Simulation summary

Crystal; Space group; Case; Theory; Remark; H2O dissociation barrier starting from the gas-phase molecule, with energies and relaxed structures from a machine-learned interatomic potential [eV]
MgCu2; P63/mmc; (10-10) surface; PET-MAD, on structures that it relaxed and DFT didn't; on (10−10), with the saddle 0.50 eV below the gas; 0.00